| crystal | space group | theory | result |
|---|---|---|---|
| GdAu | Immm, #71 | DFT (r2SCAN) | energy advantage of parallel spin alignment over the best alternative arrangement -5.6 meV per magnetic atom |
| TaFe6Ge6 | P6/mmm | DFT (PBE) | magnetic moment per atom 0.00 μB/atom |
| EuTl3 | Pm-3m, #221 | DFT (PBE) | magnetic moment per atom 0.00 μB/atom |
| Pt(O2)F6 | P-1, #2 | DFT (r2SCAN) | heat of formation -1.01 eV per atom |
| Sr2Tl3Bi5 | Cmmm | DFT (r2SCAN) | density ρ 9.46 g cm⁻³; E_hull (compound itself excluded from the hull) 34 meV/atom; E_coh per atom 2.53 eV per atom; total DOS at the Fermi energy 0.28 per eV per atom |
| CsFeSe2 | I-42d, #122 | r2SCAN+rVV10 | density ρ 4.56 g cm⁻³; E_hull (compound itself excluded from the hull) 96 meV/atom; E_coh per atom 3.66 eV per atom |
| HgZnSiS4 | I-4, #82 | r2SCAN+rVV10 | density ρ 4.51 g cm⁻³; E_hull (compound itself excluded from the hull) 6 meV/atom; E_coh per atom 3.46 eV per atom |
| NiMn(HF2)2F2 | P21/c | r2SCAN+U | mean linear CTE at 300 K (r2SCAN+U, full QHA) 24.4 10⁻⁶/K; absolute ratio of negative- to positive-Grüneisen mode contributions to thermal expansion at 300 K, calculated with r²SCAN+U 5 % |
| Li2YPt2As2 | R-3m, #166 | DFT (r2SCAN) | volume per atom 17.9 Å³/atom |
| ZrNb3B5 | Cmcm, #63 | DFT (PBE) | volume per atom 11.1 Å³/atom |
| ZnBe2MoN4 | P21, #4 | hybrid DFT (HSE06) | calculated Eg^dir 3.42 eV |
| Cs2MnF4 | I4/mmm, #139 | r2SCAN+U | heat of formation -3.00 eV per atom |
| LuBO3 | P21/m, #11 | r2SCANh | heat of formation -3.26 eV per atom |
| Sr2SnS4 | Ama2, #40 | HSEsol | magnetic moment per atom 0.00 μB/atom |
| Ti4Re3Cu | Im-3m | DFT (r2SCAN) | heat of formation -0.36 eV per atom |
| NaSr4N2I3 | R-3m | DFT (r2SCAN) | volume per atom 27.9 Å³/atom |
| LiBeN | P63/mmc, #194 | DFT (PBE) | density ρ 2.11 g cm⁻³; E_coh per atom 4.37 eV per atom |
| TlRu(SO4)2 | C2/m | DFT (r2SCAN) | calculated VBM–CBM gap 0.76 eV |
| KMn2O4 | P21/m | r2SCAN+U | largest local moment 3.32 μB; spontaneous magnetization 0.00 T; energy advantage of parallel spin alignment over the best alternative arrangement -10 meV per magnetic atom |
| Al3VO6 | Pc, #7 | DFT (PBE) | largest local moment 1.49 μB; spontaneous magnetization 0.25 T; magnitude of the spin polarization at the Fermi level 100 %; energy advantage of parallel spin alignment over the best alternative arrangement 0.0 meV per magnetic atom |
| Ba2CdAs2 | I4/mmm, #139 | DFT (r2SCAN) | heat of formation -1.04 eV per atom |
| Ca5Pd2N6 | I4/mmm, #139 | DFT (PBE) | volume per atom 15.4 Å³/atom |
| Cu2ZnB2S5 | P21, #4 | DFT (r2SCAN) | heat of formation -0.50 eV per atom |
| NaBiTi2O6 | I4mm, #107 | DFT (r2SCAN) | heat of formation -2.65 eV per atom |